## Si(111) covered by 1 ML Cl (one per top Si atom), etch step (*Si)2SiCl2 + H(g) → (*Si)SiHCl2 + *Si• (H• breaking the Si-Si back bond; once the site has reacted with 1 Cl2), 1.15 nm² cell
HSE06-D3(BJ)//r2SCAN+rVV10 results
remark: this method missed its lab check on barriers; an adsorbed atom starts beneath the surface; includes the strain of a crowded layer; its electronic state is in doubt; semilocal DFT tends to lower or remove radicals' barriers; the path was followed in a higher electronic state
transition-state energy relative to the final state, ETS − EFS: 2.35 eV

## AlN(10-10) with adsorbed OH (one per top Al) and H (one per top N), reaction O-H* + Ti(NMe2)4 → O-Ti(NMe2)3* + HNMe2 (first ligand exchange), 0.93 nm² cell
HSE06-D3(BJ)//r2SCAN+rVV10 results
remark: r2SCAN+rVV10 missed its lab check on barriers; a lower path may exist; other bonds change too
Eb,rev referenced to the adsorbed products: 0.57 eV

## W(110) with 0.9×10¹⁴ cm⁻² F adsorbed on the terrace, etch step *WF5 + *F → WF6(g) (the W is an adatom, and takes F from the terrace), 1.13 nm² cell
r2SCAN+rVV10 results
remark: not checked against measurements; a higher saddle may lie on the way; its electronic state is in doubt; the path was followed in a higher electronic state; the saddle may be that of another motion
reverse barrier height referenced to the adsorbed products: 0.39 eV

## clean Al(111), reaction MoO2Cl2 → MoOCl2* + O* (dissociative adsorption), 1.10 nm² cell
RPBE//r2SCAN+rVV10 results
remark: r2SCAN+rVV10 missed its lab check on barriers; a barrierless path may exist; a higher saddle may lie on the way; a lower path may exist; other bonds change too; the saddle covers only a later part of the step; the saddle covers only part of the step
reverse barrier height Eb,rev: 1.11 eV

## hydroxylated α-cristobalite SiO2(101) with 4.9 single silanols per nm², etch step (*O)3Si(OH) + HF(g) + NH3(g) → (*O)2SiF(OH) + *OH + NH3(g) (HF breaking the Si-O back bond, with NH3 as the proton's relay), 1.63 nm² cell
ωB97M-V//r2SCAN+rVV10 with a CCSD(T) cluster correction results
remark: r2SCAN+rVV10 missed its lab check on barriers; a barrierless path may exist; a higher saddle may lie on the way; the product is barely a minimum; the saddle covers only a later part of the step; the saddle covers only part of the step
reverse barrier height referenced to the adsorbed products: 0.02 eV

## otherwise hydrogen-terminated Ge(110) surface, reaction AsH2* + H* → AsH* + H2(g) (elimination from an adsorbed fragment; the group's H leaves with the other site's H) at two bonded surface atoms (Ge-AsH2 and Ge-H), 1.36 nm² cell
r2SCAN+rVV10 results
remark: not checked against measurements; the path's product lies well above the lowest
Eb,rev referenced to the adsorbed products: 0.09 eV

## β-Si3N4(0001) surface with 6.0 F atoms and 6.0 NH groups per nm², etch step (*N)2SiF2 + HF(g) + HF(g) → (*N)SiF3 + *NH + HF(g) (HF breaking the Si-N back bond, with a second HF as the proton's relay; once the site has reacted with 1 HF; the site also has a dative bond to *NH2), 1.50 nm² cell
r2SCAN+rVV10 results
remark: this method missed its lab check on barriers; a higher saddle may lie on the way; a lower path may exist; other bonds change too
reverse activation barrier with respect to the adsorbed final state: 2.32 eV

## pristine GaN(10-10) surface, etch step *GaCl + Cl2(g) → *GaCl-Cl + Cl (on 1 N), where Cl is shared with Ga (Cl2 splitting its Cl-Cl bond; once the site has reacted with 1 Cl2), 0.99 nm² cell
RPBE//r2SCAN+rVV10 results
remark: not checked against measurements; a barrierless path may exist; a higher saddle may lie on the way; a lower path may exist; other bonds change too; the product is barely a minimum; the product isn't quite the equation's; the saddle covers only a later part of the step; the saddle covers only part of the step
transition-state energy relative to the final state, ETS − EFS: 0.03 eV

## O vacancy near the interface of Al-doped HfO2/SiO2 on Si(001), 0.8 Å into the amorphous SiO2 from interface 2, the first interface of SiO2 with HfO2, total charge +1, reaction: among the atoms of Si-H-Si, a step that breaks Si-H, O-Si and Hf-O and forms Si-Si, O-Hf, O-Hf, O-H, O-Hf and O-Al
HSE results
remark: one path at one site in one model; a more direct path may be much lower; an end point may not be fully relaxed; may include a change elsewhere in the stack; the products have a lower arrangement; not checked against measurements
back-reaction barrier, Eb,rev: 1.53 eV

## clean Ta(110), reaction SiH3(NiPr2) → SiH3* + NiPr2* (dissociative adsorption), 1.23 nm² cell
r2SCAN+rVV10 results
remark: this method missed its lab check on barriers; a barrierless path may exist; a lower path may exist; other bonds change too
reverse barrier height Eb,rev: 1.69 eV

## Ge•(Si₂Ge) dangling bond near the relaxed Si0.5Ge0.5(001)/SiO2 boundary, 0.5 Å into the Si0.5Ge0.5 from interface 2, total charge +1, reaction: Ge-H → bare Ge + H in a nearby bond
r²SCAN results
remark: one path at one site in one model; the products have a lower arrangement; the same calculation in HSE06 missed its lab check
back-reaction barrier, Eb,rev: 0.54 eV

## chlorinated monoclinic HfO2(-111), with 9.2 Cl per nm², ligand transfer Cl* + Hacac → acac* + HCl, which hands acac to a top Hf atom (originally bonded to 4 O and 3 Cl), 1.31 nm² cell
HSE06-D3(BJ)//r2SCAN+rVV10 results
remark: r2SCAN+rVV10 missed its lab check on barriers; a far lower form of the product probably exists; a higher saddle may lie on the way; a lower path may exist; includes the strain of a crowded layer
reverse barrier height referenced to the adsorbed products: 0.88 eV

## oxygen vacancy (V_O) in the vicinity of the SiO2/Ge(001) interface, 0.5 Å into the amorphous SiO2 from interface 1, total charge +1, reaction: Si-H-Ge → Si-Ge + H on a nearby anion
r²SCAN results
remark: one path at one site in one model; the products have a lower arrangement; not checked against measurements
back-reaction barrier, Eb,rev: 1.77 eV
energy of the final state relative to the initial state: -0.04 eV

## clean GaAs(111)B-(2×2) surface, reaction H2S(g) → SH* + H* (dissociative adsorption) at two atoms of one trimer (bare As and bare As), 1.66 nm² cell
ωB97M-V//r2SCAN+rVV10 results
remark: r2SCAN+rVV10 missed its lab check on barriers; other bonds change too
reverse barrier height Eb,rev: 0.49 eV

## a regular C-C bond near the interface of SiO2 on the polar faces of 4H-SiC (model 4), 1.1 Å into the 4H-SiC from interface 1, the Si face, (0001), of 4H-SiC against SiO2, total charge +1, reaction: among the atoms of C-H-C, a step that breaks C-H and forms C-C and O-H
HSE results
remark: one path at one site in one model; a more direct path may be much lower; the products have a lower arrangement; not checked against measurements
back-reaction barrier, Eb,rev: 1.12 eV

## silicon dangling bond backed by one germanium, one oxygen and one silicon atom near the interface of HfO2/SiO2 on Si0.75Ge0.25(001) strained to the silicon lattice, 0.6 Å into the Si0.75Ge0.25 from interface 1, the upper (001) face of Si0.75Ge0.25 against SiO2, total charge 0, reaction: Si-H + H2S → Si-SH + H2
HSE results
remark: one path at one site in one model; an end point may not be fully relaxed; the products have a lower arrangement; not checked against measurements
back-reaction barrier, Eb,rev: 2.34 eV